Simulation summary

## interstitial O near the a-HfO2/a-SiO2 interface, 2.1 Å deep in a-HfO2 from interface 2, coordination 1 Hf + 1 Si (q = 0), 2 Hf + 1 Si (q = -2)
TASK results
remark: one site in one model; a metastable level in HSE06; its depth differs with its charge; the same calculation in HSE06 missed its lab check
transition level above valence band of amorphous HfO2 (-1/-2): 0.81 eV

## interstitial O near the a-HfO2/a-Al2O3 interface, in amorphous HfO2, 1.8 Å away from interface 1, relaxed coordination 2 × Al + 1 × O in charge state +2 and 4 × Al in charge state -2
TASK results
remark: one site in one model; the glass itself may hold the carrier; the defect moves or rebonds away from this site; not converged with the cell's size; its depth differs with its charge; the same calculation in HSE06 missed its lab check
transition level above valence band of amorphous HfO2 (0/-2): 0.81 eV